Formula, Symmetry, Method, Result, lab value
ZrTa63N64, Fm-3m, r²SCAN, density 15.00 g/cm³; energy above competing phases 364 meV/atom; cohesive energy 7.36 eV/atom; states at Fermi level 0.32 per eV per atom, -
Zn7Sn8BiAs16, No. 82, HSEsol, density 5.68 g/cm³; energy above competing phases 68 meV/atom, -
Ba3Ag11, Immm, r²SCAN-L, density 7.59 g/cm³; states at Fermi level 0.33 per eV per atom, -
PbY2O2, No. 139, PBEsol, density 6.90 g/cm³; energy above competing phases -21 meV/atom; states at Fermi level 0.25 per eV per atom, -
Cd2Ir2O7, Fd-3m, r²SCAN, density 9.24 g/cm³; energy above competing phases -69 meV/atom; cohesive energy 4.32 eV/atom; states at Fermi level 0.44 per eV per atom, -
CuAg9, No. 123, r²SCAN, density 10.28 g/cm³; energy above competing phases 26 meV/atom; cohesive energy 2.95 eV/atom; states at Fermi level 0.26 per eV per atom, -
Y2GaC, No. 194, r²SCAN, density 5.01 g/cm³; cohesive energy 5.12 eV/atom; states at Fermi level 0.845 per eV per atom, -
Mn3MoSe6, R-3, r²SCAN, density 5.88 g/cm³; energy above competing phases 139 meV/atom; cohesive energy 3.71 eV/atom; states at Fermi level 0.47 per eV per atom, -
Pt7Ge, No. 121, r²SCAN, density 19.50 g/cm³; cohesive energy 5.58 eV/atom; states at Fermi level 1.166 per eV per atom, -
MoSCl, No. 216, r²SCAN+rVV10, density 4.76 g/cm³; energy above competing phases -40 meV/atom; cohesive energy 4.60 eV/atom, -
V5S4, No. 87, r²SCAN, density 4.77 g/cm³; energy above competing phases 96 meV/atom; cohesive energy 4.99 eV/atom; states at Fermi level 0.29 per eV per atom, -
BiF4, No. 141, r²SCAN, density 6.64 g/cm³; energy above competing phases 64 meV/atom; cohesive energy 3.31 eV/atom; states at Fermi level 0.12 per eV per atom, -
RbNb6S8, No. 147, r²SCAN, density 5.34 g/cm³; energy above competing phases -67 meV/atom; cohesive energy 5.54 eV/atom; states at Fermi level 0.14 per eV per atom, -
Sc5Sb3, No. 193, r²SCAN+rVV10, density 5.41 g/cm³; cohesive energy 4.67 eV/atom; states at Fermi level 0.601 per eV per atom, -
K2NiF4-type strontium orthotitanate, -, r²SCAN+U, density 5.00 g/cm³; energy above competing phases -11 meV/atom, density = 4.7 g/cm³
Ba4Zn3Al, No. 25, r²SCAN, density 4.54 g/cm³; energy above competing phases 12 meV/atom; cohesive energy 2.22 eV/atom; states at Fermi level 0.67 per eV per atom, -